First-principles data

A pair made of an Y dopant on an Al site and an Y dopant on an Al site (Y_Al–Y_Al) in sapphire (Al2O3) (charge +2, spin 1, about C1 symmetry, nucleus: O with 3 Al at 1.85 to 1.90 Å and 1 Y at 2.15 Å, 2.28 Å from the atom with the most spin) was studied in r2SCAN on HSE06 geometries (remark: in a test radical the isotropic part was over 25% off the all-electron value), where its isotropic part of the ¹⁷O hyperfine tensor equals -17.8 MHz and its anisotropic part b of the ¹⁷O hyperfine interaction (A∥ = a_iso + 2b) equals -14.0 MHz.
A pair made of a Zr dopant on a Hf site and a Si dopant on a Hf site (Zr_Hf–Si_Hf) in m-HfO2 (charge -1, spin 1/2, about C1 symmetry, nucleus: O with 3 Hf at 2.05 to 2.15 Å, 2.75 Å from the atom with the most spin) was studied in PBEsol on HSE06 geometries, where its isotropic part of the ¹⁷O hyperfine tensor equals -27.6 MHz, its anisotropic part b of the ¹⁷O hyperfine interaction (A∥ = a_iso + 2b) equals -2.74 MHz, its ¹⁷O nuclear quadrupole coupling e²Qq/h equals -0.97 MHz and its atomic spin population (Voronoi partitioning) equals 0.036 electrons.